First-principles data

rutile O₂Sn (P4₂/mnm), aluminum incorporated on the tin sublattice, charge 0, spin 1/2, about C2v symmetry, nucleus: Al with 6 O at 1.85 to 2.12 Å, part of the defect, 2.12 Å from the atom with the most spin; r2SCAN on HSE06 geometries (remark: the isotropic part lacks core polarization); isotropic ²⁷Al hyperfine coupling a: -13.0 MHz; axial ²⁷Al hyperfine coupling b (A∥ = a + 2b): 0.54 MHz
sapphire (Al₂O₃), chromium incorporated on the aluminum sublattice, charge 0, spin 3/2, about C3 symmetry, nucleus: Al with 6 O at 1.84 to 1.98 Å, 3.26 Å from the atom with the most spin, mean of 3 alike; PBEsol on HSE06 geometries (remark: the isotropic part lacks core polarization); isotropic ²⁷Al hyperfine coupling a: 4.03 MHz; axial ²⁷Al hyperfine coupling b (A∥ = a + 2b): 0.71 MHz
wurtzite AlN (P63mc), interstitial N, charge -2, spin 1/2, about Cs symmetry, nucleus: Al with 5 N at 1.90 to 1.99 Å, 1.9 Å from the atom with the most spin, mean of 2 alike; PBEsol on HSE06 geometries (remark: this charge is never the stable one; the isotropic part lacks core polarization); isotropic ²⁷Al hyperfine coupling a: -23.7 MHz; axial ²⁷Al hyperfine coupling b (A∥ = a + 2b): 1.88 MHz